DFT results

## Sn3InRh (space group C2/m)
DFT (r2SCAN) results
reflectance at a wavelength of 450 nm: 65 %
reflectance at a wavelength of 550 nm: 67 %
reflectance at a wavelength of 633 nm: 67 %
reflectance at a wavelength of 650 nm: 66 %

## RuRhCuGe (space group F-43m)
DFT (r2SCAN) results
reflectance at a wavelength of 450 nm: 49 %
reflectance at a wavelength of 550 nm: 50 %
reflectance at a wavelength of 633 nm: 49 %
reflectance at a wavelength of 650 nm: 50 %

## InAu2Ca8 (space group C2/m)
DFT (r2SCAN) results
reflectance at a wavelength of 450 nm: 59 %
reflectance at a wavelength of 550 nm: 62 %
reflectance at a wavelength of 633 nm: 64 %
reflectance at a wavelength of 650 nm: 65 %

## Zr3O2 (space group R-3c)
DFT (r2SCAN) results
reflectance at a wavelength of 450 nm: 46 %
reflectance at a wavelength of 550 nm: 48 %
reflectance at a wavelength of 633 nm: 53 %
reflectance at a wavelength of 650 nm: 54 %